First-principles data

O vacancy with 2 La in place of 2 Hf beside it near the interface of amorphous HfO2 on monolayer WS2, 1.1 Å into the amorphous HfO2 from interface 1 | HSE06+D3(BJ) (remark: one site in one model; a nearby site is lower; a lower state of another sort isn't counted; involves a charge at which the stack's own anions bond to each other; this method missed its lab check) | transition level above valence band of monolayer WS2 (+2/0): 0.08 eV